At the BEEF-vdW level, Hf2S4Se6Sn3 (P3m1, trigonal) shows a conduction-band effective mass of 0.54 m₀.
At the GFN1-xTB (tight binding) level, C5PbSi4 (I-4m2, tetragonal) (remark: doubtful) shows a conduction-band effective mass of 0.48 m₀.
At the DFT (PBEsol) level, LuO6PdYZn (R3, rhombohedral) shows a conduction-band effective mass of 2.57 m₀.
At the r2SCAN meta-GGA level, Ba2MgO3 (Immm, orthorhombic) shows a conduction-band effective mass of 0.52 m₀.